First-principles data

Dissolved Pd in NbSi2 (P6222) (rich limits set by the pure elements or spontaneous vacancies, ignoring other compounds) was studied in optB86b-vdW on r2SCAN geometries (remark: the same calculation in r2SCAN missed its lab check; this route is in doubt), where its equilibrium activation energy of diffusion by Nb vacancies, from its most stable site (Nb-rich) equals 9.67 eV and its equilibrium activation energy of diffusion by Nb vacancies, from its most stable site (Si-rich) equals 6.44 eV.